Computed values

We ran rev-vdW-DF2//r²SCAN+rVV10 on the reaction HF(g) → F(surface) + 1/2 H2(g) on hexagonal 4H-SiC(11-20), initially bare, with F adsorbed at 29.8 per nm² (1.07 nm² cell) (remark: r2SCAN+rVV10 missed its lab check on metals; a rebuilt layer, which a real surface needn't reach) and found that its mean reaction energy (from zero up to this coverage) is -1.09 eV. When the reaction HCl(g) → HCl(surface, split or whole) on GaN (0001) face bearing NH3 on one in four first-layer Ga atoms and NH2 on all the others, once it has adsorbed 1.0 HCl/nm² (1.05 nm² cell) is calculated with r²SCAN+rVV10 (remark: not checked against measurements; a rebuilt layer, which a real surface needn't reach; the polar slab has an unscreened field), the mean reaction energy (from zero up to this coverage) is -1.48 eV. We ran r²SCAN+rVV10 on the reaction H(g) → H(surface) on initially clean β-Si3N4(10-10) with 6.0 H/nm² adsorbed (1.32 nm² cell) (remark: not checked against measurements; a rebuilt layer, which a real surface needn't reach) and found that its mean reaction energy (from zero up to this coverage) is -3.97 eV. We ran RPBE//r²SCAN+rVV10 on the reaction H2O(g) → O(surface) + H2(g) on initially clean Au(111) after adsorption of 13.7 O atoms per nm² (0.87 nm² cell) (remark: r2SCAN+rVV10 missed its lab check; a rebuilt layer, which a real surface needn't reach) and found that its mean reaction energy (from zero up to this coverage) is 2.64 eV. We ran rev-vdW-DF2//r²SCAN+rVV10 on the reaction HF(g) → F(surface) + 1/2 H2(g) on initially clean Nb(110) after adsorption of 13.0 F atoms per nm² (0.92 nm² cell) (remark: r2SCAN+rVV10 missed its lab check) and found that its mean reaction energy (from zero up to this coverage) is -2.04 eV. When the reaction O(surface) + F2(g) → 2 F(surface) + 1/2 O2(g) on initially clean rutile GeO2(110) with 1.9 O atoms per nm² each replaced by 2 F atoms (1.07 nm² cell) is calculated with r²SCAN+rVV10 (remark: not checked against measurements; sensitive to the slab's thickness), the mean reaction energy (from zero up to this coverage) is -4.83 eV. When the reaction 1/2 N2(g) → N(surface) on initially clean Rh(111) after adsorption of 4.0 N atoms per nm² (0.75 nm² cell) is calculated with r²SCAN+rVV10 (remark: this method missed its lab check; its electronic state is in doubt; r2SCAN+rVV10's magnetism here may be an artefact), the mean reaction energy (from zero up to this coverage) is -0.49 eV and the mean reaction energy (from 1.3 per nm² up to this coverage) is -0.44 eV. We ran r²SCAN+rVV10 on the reaction HBr(g) → HBr(surface, split or whole) on initially clean m-WO3(001) with an adsorbed HBr density of 0.9 × 10¹⁴ cm⁻² (1.08 nm² cell) (remark: not checked against measurements) and found that its mean reaction energy (from zero up to this coverage) is -0.79 eV. We ran HSE06//r²SCAN+rVV10 on the reaction HF(g) → HF(surface, split or whole) on (010)-oriented β-Ga2O3 with a hydroxylated surface (5.8 bridging and 5.8 terminal OH per nm²), treated with HF to an adsorbed density of 2.9 nm⁻² (1.37 nm² cell) (remark: not checked against measurements; the starting surface has a lower form) and found that its mean reaction energy (from zero up to this coverage) is -1.05 eV and its mean reaction energy (from 1.5 per nm² up to this coverage) is -0.98 eV. When the reaction 1/2 S2(g) → S(surface) on initially clean W(110) after adsorption of 14.2 S atoms per nm² (0.85 nm² cell) is calculated with RPBE//r²SCAN+rVV10 (remark: r2SCAN+rVV10 missed its lab check; a rebuilt layer, which a real surface needn't reach), the mean reaction energy (from zero up to this coverage) is -2.05 eV and the mean reaction energy (from 10.6 per nm² up to this coverage) is -0.40 eV. When the reaction 1/2 Br2(g) → Br(surface) on bare 2×2-reconstructed Si(111) containing adatoms and rest atoms, following bromine adsorption to 1.3 × 10¹⁴ cm⁻² (1.53 nm² cell) is calculated with rev-vdW-DF2//r²SCAN+rVV10 (remark: r2SCAN+rVV10 missed its lab check on metals), the mean reaction energy (from zero up to this coverage) is -2.18 eV. When the reaction O(surface) + 2 HF(g) → 2 F(surface) + H2O(g) on initially bare hexagonal La2O3(0001), after replacing 5.8 O per nm² by 2 F each (1.20 nm² cell) is calculated with r²SCAN+rVV10 (remark: not checked against measurements; a rebuilt layer, which a real surface needn't reach; the slab may be too thin), the mean reaction energy (from zero up to this coverage) is -3.40 eV and the mean reaction energy (from 3.3 per nm² up to this coverage) is -3.70 eV. When the reaction 1/2 I2(g) → I(surface) on initially bare InP(110), after adsorbing 1.4 I per nm² (1.47 nm² cell) is calculated with HSE06//r²SCAN+rVV10 (remark: r2SCAN+rVV10 missed its lab check on metals), the mean reaction energy (from zero up to this coverage) is -0.93 eV. When the reaction O(surface) + 2 HF(g) → 2 F(surface) + H2O(g) on initially bare rutile SnO2(110), after replacing 3.1 O per nm² by 2 F each (1.29 nm² cell) is calculated with HSE06//r²SCAN+rVV10 (remark: not checked against measurements; sensitive to the slab's thickness), the mean reaction energy (from zero up to this coverage) is -1.74 eV and the mean reaction energy (from 2.3 per nm² up to this coverage) is -1.35 eV. When the reaction H2O(g) → O(surface) + H2(g) on initially clean Ir(100) after adsorption of 0.9 O atoms per nm² (1.18 nm² cell) is calculated with r²SCAN+rVV10 (remark: this method missed its lab check), the mean reaction energy (from zero up to this coverage) is 0.35 eV. When the reaction O(surface) + 2 HBr(g) → 2 Br(surface) + H2O(g) on bromine-modified α-Al2O3(1-102) (1.6 O/nm² of the bare surface replaced, each by 2 Br) (1.22 nm² cell) is calculated with RPBE//r²SCAN+rVV10 (remark: not checked against measurements; a rebuilt layer, which a real surface needn't reach), the mean reaction energy (from zero up to this coverage) is -1.01 eV and the mean reaction energy (from 0.8 per nm² up to this coverage) is -1.37 eV. We ran r²SCAN+rVV10 on the reaction N(surface) + 3/2 F2(g) → 3 F(surface) + 1/2 N2(g) on initially clean (100) surface of cubic TaN after 5.2 N per nm² were each replaced by 3 F (0.77 nm² cell) (remark: not checked against measurements; a rebuilt layer, which a real surface needn't reach; r2SCAN+rVV10's magnetism here may be an artefact; the slab may be too thin; the starting surface has a lower form) and found that its mean reaction energy (from zero up to this coverage) is -11.51 eV. We ran RPBE//r²SCAN+rVV10 on the reaction F(g) → F(surface) on initially bare Ag(100), after adsorbing 18.1 F per nm² (1.33 nm² cell) (remark: r2SCAN+rVV10 missed its lab check; a rebuilt layer, which a real surface needn't reach) and found that its mean reaction energy (from zero up to this coverage) is -3.01 eV. When the reaction S(g) → S(surface) on initially clean Al(100) after adsorption of 12.6 S atoms per nm² (1.27 nm² cell) is calculated with RPBE//r²SCAN+rVV10 (remark: r2SCAN+rVV10 missed its lab check; a rebuilt layer, which a real surface needn't reach), the mean reaction energy (from zero up to this coverage) is -4.46 eV. When the reaction O(surface) + F2(g) → 2 F(surface) + 1/2 O2(g) on tetragonal SrTiO3(001) with TiO2 termination, initially bare, after exchange of 5.0 O/nm², each for 2 F (1.21 nm² cell) is calculated with RPBE//r²SCAN+rVV10 (remark: not checked against measurements; a rebuilt layer, which a real surface needn't reach; the slab may be too thin), the mean reaction energy (from zero up to this coverage) is -5.05 eV. When the reaction Cl(g) → Cl(surface) on initially clean Co(0001) after adsorption of 19.0 Cl atoms per nm² (0.63 nm² cell) is calculated with RPBE//r²SCAN+rVV10 (remark: r2SCAN+rVV10 missed its lab check; a lower structure may exist; a rebuilt layer, which a real surface needn't reach; its electronic state is in doubt), the mean reaction energy (from zero up to this coverage) is -2.27 eV. When the reaction HF(g) → F(surface) + 1/2 H2(g) on GaAs(110) surface carrying 17.7 adsorbed fluorine atoms per nm², with no adsorbates beforehand (1.35 nm² cell) is calculated with r²SCAN+rVV10 (remark: this method missed its lab check on metals; a rebuilt layer, which a real surface needn't reach), the mean reaction energy (from zero up to this coverage) is -0.63 eV. We ran RPA@PBEsol//r²SCAN+rVV10 on the reaction H(surface) + HBr(g) → Br(surface) + H2(g) on H-terminated Ge(100)-(2×1), one H per dimer atom, after substituting Br for 3.1 H per nm² (1.28 nm² cell) (remark: r2SCAN+rVV10 missed its lab check on metals) and found that its mean reaction energy (from zero up to this coverage) is -0.86 eV. We ran HSE06//r²SCAN+rVV10 on the reaction HCl(g) → HCl(surface, split or whole) on hydroxylated monoclinic ZrO2(001) with 7.5 μ-OH per nm², after adsorbing 5.6 HCl/nm² (1.07 nm² cell) (remark: not checked against measurements; a rebuilt layer, which a real surface needn't reach) and found that its mean reaction energy (from zero up to this coverage) is -0.90 eV and its mean reaction energy (from 3.7 per nm² up to this coverage) is -0.35 eV. When the reaction H2O(g) → O(surface) + H2(g) on initially clean NiSi(010) (Pnma setting, b the shortest axis) after adsorption of 21.3 O/nm² (1.13 nm² cell) is calculated with RPBE//r²SCAN+rVV10 (remark: not checked against measurements; a rebuilt layer, which a real surface needn't reach; the starting surface has a lower form), the mean reaction energy (from zero up to this coverage) is -1.04 eV. When the reaction 1/2 H2(g) → H(surface) on MoS2 monolayer with an H adatom density of 8.6 nm⁻² (1.40 nm² cell) is calculated with rev-vdW-DF2//r²SCAN+rVV10 (remark: not checked against measurements; a rebuilt layer, which a real surface needn't reach; its electronic state is in doubt), the mean reaction energy (from zero up to this coverage) is 0.88 eV and the mean reaction energy (from 5.7 per nm² up to this coverage) is 0.54 eV. We ran r²SCAN+rVV10 on the reaction N(surface) + 1/2 O2(g) → O(surface) + 1/2 N2(g) on initially bare ZrN(100), after replacing 1.2 N per nm² by O (0.84 nm² cell) (remark: not checked against measurements) and found that its mean reaction energy (from zero up to this coverage) is -1.87 eV. When the reaction O(surface) + H2S(g) → S(surface) + H2O(g) on initially bare α-MoO3(010), after replacing 5.4 O per nm² by S (1.29 nm² cell) is calculated with r²SCAN+rVV10 (remark: not checked against measurements; the slab may be too thin), the mean reaction energy (from zero up to this coverage) is -0.12 eV and the mean reaction energy (from 3.1 per nm² up to this coverage) is -0.11 eV. When the reaction S(g) → S(surface) on initially clean Ru(10-10) after adsorption of 6.5 S atoms per nm² (0.92 nm² cell) is calculated with rev-vdW-DF2//r²SCAN+rVV10 (remark: r2SCAN+rVV10 missed its lab check; r2SCAN+rVV10's magnetism here may be an artefact), the mean reaction energy (from zero up to this coverage) is -5.85 eV. When the reaction O(surface) + F2(g) → 2 F(surface) + 1/2 O2(g) on initially bare anatase TiO2(001), after replacing 10.9 O per nm² by 2 F each (1.28 nm² cell) is calculated with HSE06//r²SCAN+rVV10 (remark: not checked against measurements; a rebuilt layer, which a real surface needn't reach; the starting surface has a lower form), the mean reaction energy (from zero up to this coverage) is -4.53 eV. When the reaction HF(g) → HF(surface, split or whole) on fluorinated HfO2(-111) (monoclinic, rearranged, with F) + 4.6 adsorbed HF per nm² (1.31 nm² cell) is calculated with r²SCAN+rVV10 (remark: not checked against measurements; a rebuilt layer, which a real surface needn't reach), the mean reaction energy (from zero up to this coverage) is -1.29 eV and the mean reaction energy (from 3.1 per nm² up to this coverage) is -1.10 eV. We ran RPBE//r²SCAN+rVV10 on the reaction H2S(g) → S(surface) + H2(g) on (111) surface of CoSi2, terminated by a Si-Co-Si trilayer and initially bare, after adsorbing 12.8 S per square nanometre (1.10 nm² cell) (remark: not checked against measurements; a rebuilt layer, which a real surface needn't reach) and found that its mean reaction energy (from zero up to this coverage) is -0.52 eV.